Simulation summary

Compound & Case & Theory & Remark & Result \\
\hline
the reaction Al(CH3)3I* → Al(CH3)2I* + CH3* on Mo(110) & - & r2SCAN+rVV10//rev-vdW-DF2 & the same calculation in rev-vdW-DF2 missed its lab check; an adsorbate has partly split; a pose with a barely broken bond is lower; a reactant or product has no intact minimum; further bonds break past the saddle & activation barrier from the adsorbed reactant 0.41 eV \\
gaseous VCl3(OEt) & name: trichloro(ethoxo)vanadium & ωB97X-D3(BJ) & - & zero-point energy 2.049 eV \\
F-covered GaN(10-10) at a coverage of 12.2 F atoms/nm², starting from the clean surface & reaction F(g) → F(surface), 0.99 nm² cell & r2SCAN+rVV10 & not checked against measurements; a rebuilt layer, which a real surface needn't reach & mean reaction energy (from zero up to this coverage) -4.13 eV \\
adsorbed N atom on the bare (100) surface of copper & coverage 0.99 per nm² & RPA@PBEsol//r2SCAN+rVV10 & - & adsorption energy (negative if bound) -4.22 eV \\
bare (110) face of tungsten & reaction SiH2I2 → SiHI* + H* + I* (in which further bonds part too), 1.13 nm² cell, gas at 10 Pa & transition-state theory on r2SCAN+rVV10 & this method missed its lab check on sticking probabilities; a lower, reacted state exists; an upper limit; no saddle was found; other bonds change too & log10 of the net rate per site in s⁻¹, ignoring competing reactions (150 °C) 4.2; log10 of the net rate per site in s⁻¹, ignoring competing reactions (250 °C) 4.1; log10 of the net rate per site in s⁻¹, ignoring competing reactions (350 °C) 4.1; log10 of the net rate per site in s⁻¹, ignoring competing reactions (450 °C) 4.1 \\
splitting of CHNH* into CH* and NH* on the Al3Ti(110) surface with aluminum as the outermost layer & - & rev-vdW-DF2 & - & C-N distance in the transition state (breaking bond) 1.82 Å; magnitude of the transition state's imaginary frequency (rigid slab) 468 cm-1; net Bader charge on the adsorbate in the transition state -2.48 e; zero-point correction to the forward barrier -0.09 eV \\
Mg at the Σ7 (21-30)[0001] symmetric tilt grain boundary in hcp Ru & substituting for Ru 1.1 Å from the boundary plane, one solute atom per 0.61 nm² & r²SCAN & this method missed its lab check & segregation energy from a substitutional site in bulk Ru (negative if bound) -0.69 eV \\
a-InGaZnO4 obtained at a quenching rate of 270 K ps⁻¹ & In atom (neighbours O at 2.03, 2.13, 2.14, 2.14 and 2.59 Å; nearest metal In at 3.15 Å; 5.29 Å from the defect) at an O vacancy holding one H (charge 0; as H on metal; the missing O was bonded to 2 In, 1 Ga and 1 Zn; nearest metals Ga at 1.8 Å, Zn at 1.8 Å, In at 2.3 Å, In at 3.5 Å and In at 3.6 Å) & HSE06 on r2SCAN geometries & a learned potential made the glass; this form is never the stable one in HSE06 & net s spin on the atom (in its PAW sphere) 0.011 electrons; net p spin on the atom (in its PAW sphere) 0.013 electrons; net d spin on the atom (in its PAW sphere) 0.008 electrons \\